{"formula": "hydroxylated monoclinic ZrO2(001), with 7.5 bridging OH per nm²", "case": "N atom (in C6H18N3Zr; bonded to 2 C and Zr; one of 2 alike) of the adsorbed product of the step O-H* + Zr(NMe2)4 → O-Zr(NMe2)3* + HNMe2, coverage 0.93 per nm²", "xc": "r2SCAN+rVV10", "remark": "the product may have lower forms", "shortest N–C bond [Å]": 1.44, "distance from N to its farthest bonded C neighbor [Å]": 1.45, "internuclear distance of the nitrogen-zirconium bond [Å]": 2.09, "vertical distance above the highest heavy atom of the adsorbate-free surface [Å]": 2.6}
{"formula": "hydroxylated α-Al2O3(0001), with 15.3 bridging OH per nm²", "case": "N atom (in a molecule with no bond to the surface; bonded to 2 C and Zr; accepting an H bond from O; one of 3 alike) of intact adsorbed ZrCp(NMe2)3, coverage 0.73 per nm²", "xc": "r2SCAN+rVV10", "shortest N–C bond [Å]": 1.45, "distance from N to its farthest bonded C neighbor [Å]": 1.46, "internuclear distance of the nitrogen-zirconium bond [Å]": 2.08, "length of the hydrogen bond accepted from oxygen, measured between H and the acceptor [Å]": 2.27, "vertical distance above the highest heavy atom of the adsorbate-free surface [Å]": 3.1}